GdGa2AlO6 in R3, -0.75% uniaxial strain along [0001] by PBEsol -> net magnetic moment μ 0.70 Bohr magnetons per atom
Fe2MnPdNi4 in Pmmm by PBEsol (remark: not the ground state) -> net magnetic moment μ 1.50 Bohr magnetons per atom
Au4 Ru1 in R-3m, +1.5% biaxial strain parallel to (0001) by PBE -> net magnetic moment μ 0.22 Bohr magnetons per atom
Ag1 Li1 Mn2 O4 in P2/m, magnetic ordering: ferromagnetic by WC -> net magnetic moment μ 0.99 Bohr magnetons per atom
cobalt aluminide (CoAl) in R-3m, -1% biaxial strain parallel to (0001) by PBE -> net magnetic moment μ 0.67 Bohr magnetons per atom
Cu1 Ni2 O3 in C2/m, under uniaxial strain of -2.4% in the [001] direction by PBEsol -> net magnetic moment μ 0.06 Bohr magnetons per atom
dicobalt silicide (Co2Si) in Fm-3m, magnetic ordering: ferromagnetic by revPBE -> net magnetic moment μ 0.17 Bohr magnetons per atom
ordered TiCl1.5Br1.5, atomically thin sheet by PBEsol -> net magnetic moment μ 0.25 Bohr magnetons per atom
cerium tritelluride (CeTe3), atomically thin sheet, biaxial in-plane strain ε = +2% by r2SCAN+rVV10 -> net magnetic moment μ 0.19 Bohr magnetons per atom
Co2 Ni1 Pt1 in C2/m, +1.2% biaxial strain parallel to (001) by PBE -> net magnetic moment μ 1.10 Bohr magnetons per atom
CoNi2Al3 in P4/mmm, -1% biaxial strain in the (001) plane by LDA -> net magnetic moment μ 0.00 Bohr magnetons per atom
Co3 Cu1 in I4/mmm, +1.6% biaxial strain parallel to (110) by PBEsol -> net magnetic moment μ 1.26 Bohr magnetons per atom